First-principles data

Within DFT-PBE, PdAu2 (space group Cmcm) is found to have a density of states within about 0.2 eV of the Fermi energy of 0.319 states/eV per atom.

Cd$_4$ZrCaSb$_4$ (space group P2/m, no. 10) (ε$_{biax}$ = -1.5% in the (001) plane) was studied in DFT-PBEsol, where its density of states within about 0.2 eV of the Fermi energy equals 0.390 states/eV per atom, its elastic strain energy equals 3.064 meV per atom and its mean in-plane stress (negative in compression) equals -1.105 GPa.

Ni$_2$CaGe$_2$ (space group I4/mmm, no. 139) (in the unit cell of CaNi$_2$Si$_2$) was studied in DFT-PBE, where its density of states within about 0.2 eV of the Fermi energy equals 0.595 states/eV per atom.

Within DFT-PBEsol, ordered NiGe$_{0.25}$Si$_{0.75}$ (space group Pm, no. 6) (ε$_{biax}$ = -1% in the (001) plane) is found to have a density of states within about 0.2 eV of the Fermi energy of 0.288 states/eV per atom, an elastic strain energy of 2.200 meV per atom and a mean in-plane stress (negative in compression) of -2.862 GPa.

Within DFT (r2SCAN), CuWO3 (space group Pm-3m) (on the lattice of LiWO3) is found to have a density of states within about 0.2 eV of the Fermi energy of 0.225 states/eV per atom.

Nb$_2$TaZrN$_4$ (space group Pmm2, no. 25) (-3% biaxial strain in (001), no Poisson relaxation) was studied in DFT (r2SCAN), where its density of states within about 0.2 eV of the Fermi energy equals 0.306 states/eV per atom, its elastic strain energy equals 51.48 meV per atom and its mean in-plane stress (negative in compression) equals -26.50 GPa.

Fe2C (space group Pnnm) (no spin) was studied in DFT-PBE, where its density of states within about 0.2 eV of the Fermi energy equals 1.783 states/eV per atom.

Within DFT-PBE, AlMn$_3$C (space group Pm$\bar{3}$m, no. 221) is found to have a density of states within about 0.2 eV of the Fermi energy of 0.766 states/eV per atom, a spin polarization near the Fermi level of -42.11 % and a largest local spin magnetic moment μ$_{spin}$ of 1.352 Bohr magnetons. When it is measured, the ordered moment is 1.25 μB (perovskite type, for Mn).